Calculated properties

Calculations on orthorhombic RuLaB4 in Pbam with r2SCAN yield a ΔH_f of -0.52 eV/atom.

Calculations on Te3SeO8 in P-1 with r²SCAN+D4 yield a ΔH_f of -1.02 eV/atom.

Calculations on NdBiHf2O7 in Cc with r2SCAN yield a ΔH_f of -3.23 eV/atom.

With HSE06, we obtain for orthorhombic CdCa2As2 in Cmc21 a ΔH_f of -1.04 eV/atom.